Computed values

Q: What does DFT (PBEsol) give for the Co$_{\mathrm{i}}$ defect in orthorhombic Ti$_{2}$Ge$_{3}$Si (space group Pmma, orthorhombic)?
A: The binding energy of an extra cobalt atom to the host lattice is -0.16 eV, the relaxation volume of one Co interstitial is 12.6 Å^3 and the net spin moment change of the simulation cell after inserting one cobalt atom is 0.00 μB.

Q: What does DFT (r2SCAN) give for the Co$_{\mathrm{i}}$ defect in ilmenite-type magnesium metasilicate (remark: with the framework broken)?
A: The binding energy of an extra cobalt atom to the host lattice is -6.67 eV.

Task: estimate the DFT (r2SCAN) result for the Co$_{\mathrm{i}}$ defect in hexagonal Nb$_{3}$AlC$_{2}$ (space group P6$_{3}$/mmc, hexagonal).
Answer: binding energy of an extra cobalt atom to the host lattice -0.84 eV, relaxation volume of one Co interstitial 6.4 Å^3 and net spin moment change of the simulation cell after inserting one cobalt atom 0.62 μB

Task: estimate the DFT (r2SCAN) result for interstitial Co in monoclinic CoGe (space group C2/m).
Answer: binding energy of an extra cobalt atom to the host lattice -0.58 eV, relaxation volume of one Co interstitial 7.2 Å^3 and net spin moment change of the simulation cell after inserting one cobalt atom 2.35 μB